compound	symmetry	method	ρ [g/cm3]	average distance from each atom to its closest neighbor [Å]	unit cell dimension a [Å]	c-axis length [Å]	mean distance d_avg of the 6 nearest atoms from the Tl site [Å]
KTlO2	P63/mmc	r2SCAN	7.280	2.422	3.441	12.26	2.321